monoclinic Ga₃In₃P₂Sb₄ in Cm, No. 8, Sn substituting for In (SnIn) (site 1 of 3), 1/9 substitution by r2SCAN+SOC -> N(E) within ~0.4 eV of E_F 0.121 states/eV per atom
hexagonal AlNi₃YB in P6/mmm, No. 191, neutral vacant Y site (VY) (next to 6 Al, 12 Ni and 2 Y), 36 atoms per supercell by r²SCAN -> N(E) within ~0.4 eV of E_F 0.489 states/eV per atom
orthorhombic CuPt₃Ca₂As₄ in C222, No. 21 by optB88-vdW -> N(E) within ~0.4 eV of E_F 0.353 states/eV per atom
orthorhombic IrMo₃Ta₄ in Pmmm, No. 47, neutral vacant Ir site (VIr), 32 atoms per supercell by HISS -> N(E) within ~0.4 eV of E_F 0.479 states/eV per atom
Ta3Mo5 in R3m, neutral Ta-on-Mo antisite (site 1 of 5), 32-atom cell by rVV10 -> N(E) within ~0.4 eV of E_F 0.602 states/eV per atom
hexagonal AlTa₄C₃ in P6₃/mmc, No. 194, Mg substituting for Ta (MgTa) (6-fold site), dopant: Mg, 12.5% by HSE -> N(E) within ~0.4 eV of E_F 0.201 states/eV per atom
orthorhombic SnInTa₄C₂ in Amm2, No. 38 by BEEF-vdW -> N(E) within ~0.4 eV of E_F 0.460 states/eV per atom
rhombohedral ordered CoGe₀.₆₂₅Si₀.₃₇₅ in R3, No. 146 by vdW-DF-cx -> N(E) within ~0.4 eV of E_F 0.549 states/eV per atom
orthorhombic W₃Nb₅ in Cmmm, No. 65 by GGA-PBEsol -> N(E) within ~0.4 eV of E_F 0.891 states/eV per atom, polycrystalline shear modulus in the Voigt-Reuss-Hill approximation 63.91 GPa, VRH Young's modulus 175.5 GPa, highest zone-center phonon frequency of the computed cell 260.8 cm^-1, polycrystalline Poisson's ratio ν (Hill average) 0.373, aggregate compressional wave velocity V_P 4.995 km s⁻¹
tetragonal GeNb₂SiSb₂ in P4̄m2, No. 115, neutral antisite Nb on the Sb sublattice (NbSb), 24 atoms per supercell by r2SCAN+SOC -> N(E) within ~0.4 eV of E_F 0.295 states/eV per atom
CrB-type YSi, Pt substituting for Y (PtY), dopant: Pt, 12.5% by HISS -> N(E) within ~0.4 eV of E_F 0.369 states/eV per atom
rhombohedral W₇Ta in R3̄m, No. 166, neutral vacant W site (VW) (site 3 of 3), 32 atoms per supercell by r²SCAN -> N(E) within ~0.4 eV of E_F 0.448 states/eV per atom